{"formula": "reaction MoCp(NO)* → Mo(NO)* + (Cp)* on Mo(110)", "xc": "RPBE//rev-vdW-DF2", "remark": "this method puts whole depositions too far uphill; a ligand is bound by another atom than usual", "reaction energy for separately adsorbed reactants and products [eV]": 0.49}
{"formula": "the reaction Ru(C2H5)Cp(CO)2* + O* → Ru(C2H5)(CO)2* + cyclo[CH(O)CHCHCHCH]* on Ru(0001)", "xc": "rev-vdW-DF2", "remark": "this method puts whole depositions too far uphill", "reaction energy for separately adsorbed reactants and products [eV]": 0.22}